Simulation summary

ωB97X-D3(BJ) predicts that gaseous BCl2(OSiMe3)⁻ (doublet, anion of: dichloro(trimethylsiloxy)borane) (remark: the ion is at best metastable) has a Hirshfeld atomic charge of B of -0.06 e, a least positive Hirshfeld partial charge among the chlorine atoms of -0.29 e, a maximum Hirshfeld atomic charge q_max(Cl) of -0.28 e, a Hirshfeld charge on the trimethylsiloxo ligand of -0.37 e, an unpaired spin population on boron from Hirshfeld analysis of 0.68 and a Hirshfeld spin population on each Cl atom of 0.11.

r2SCAN+rVV10 predicts that the band of the antisymmetric N-H stretch of weakly hydrogen-bonded NH2 bonded to Si (2 modes per cell) at the reacting site before the step N-H* + SiMe2(NMe2)2 → N-SiMe2(NMe2)* + HNMe2 on β-Si3N4(0001) with 6.0 NH2 and 6.0 NH per nm² (1.5 nm² cell) (remark: such values missed their lab check in r2SCAN+rVV10) has an intensity-weighted mean harmonic frequency of 3600 cm⁻¹ and a harmonic freq. (deuterated, H → D) of 2654 cm⁻¹.

LAK + Boltzmann transport with a constant mean free path predicts that B2 PdIn (r2SCAN lattice parameters and atomic positions) (remark: the same calculation in r2SCAN missed its lab check) has a low-field Hall coefficient R0 at T = 295 K of 0.682 ×10⁻¹⁰ m³/C.

LAK on r2SCAN geometries predicts that an O atom (bonded to 2 In and 2 Ga; 3.12 Å from the defect) at an O vacancy holding one H (charge -1; as H on metal; the missing O was bonded to 2 In, 1 Ga and 1 Zn; nearest metals In at 2.1 Å, Ga at 2.1 Å, Zn at 2.2 Å, In at 2.3 Å and Zn at 3.3 Å) in InGaZnO4 with an amorphous structure (remark: such values missed their lab check; a learned potential made the glass; it may ionize in a larger cell; metals trap two of the electrons, and in HSE06 such forms are almost never as stable as charge +1) has a ¹⁷O quadrupolar coupling constant C_Q of -2.80 MHz.